Simulation summary

crystal, symmetry, theory, result
ZnPb3STeSe2, "Amm2, orthorhombic", DFT (PBEsol), density 7.469 g/cm³; mean distance to the nearest neighbour 2.693 Å; lattice constant a 4.313 Å; lattice constant b 11.70 Å; lattice constant c 8.850 Å; mean distance from Te to its nearest neighbour 2.650 Å
VAuAg2Se4, "P-42m, tetragonal", hybrid DFT (HSE06), density 5.479 g/cm³; mean distance to the nearest neighbour 2.447 Å; lattice constant a 6.297 Å; lattice constant c 5.959 Å; mean distance from Au to its 4 nearest neighbours 2.552 Å; mean distance from Ag to its 4 nearest neighbours 2.609 Å